Task: estimate the r²SCAN+SOC result for electrons in CaAl12O19 [P63/mmc].
Answer: highest power factor over relaxation time (300 K) 2.8 ×10¹⁰ W/(m K² s), highest power factor over relaxation time (600 K) 7.3 ×10¹⁰ W/(m K² s) and highest power factor over relaxation time (900 K) 12 ×10¹⁰ W/(m K² s)

Q: What does r²SCAN+U give for cobalt metaphosphate [C2/c] (calculated at 300 K)?
A: The four phonon percent of heat carrying phonons scattering is 20 and the tunnelling percent of conductivity is 19.

Q: What does DFT-r2SCAN give for Ag2B2SeS3 [C2]?
A: The hole polaron mass is 1.2 m_e.

Task: estimate the GW (G0W0 from r²SCAN) result for CuMg2AlSe4 [I-42m].
Answer: theoretical least direct gap 3.08 eV, theoretical band gap with spin-orbit coupling 3.06 eV and theoretical least direct gap with spin-orbit coupling 3.06 eV